Within PBE, the scandium aluminate perovskite (001) surface (d_slab = 9.8 Å) is found to have an IP of 6.47 eV.
Within PBEsol, the (0001) surface of alpha-Ga2O3 (space group R-3c) (4.5 Å film) is found to have an IP of 6.21 eV.
Within HSE06@PBE, a two-dimensional crystal of HfSSe (space group P3m1) (1L) is found to have an IP of 6.20 eV.
Within LDA, the GeSi5 (010) surface (space group Imm2) (11.6 Å film with H-terminated surfaces) is found to have an IP of 4.69 eV.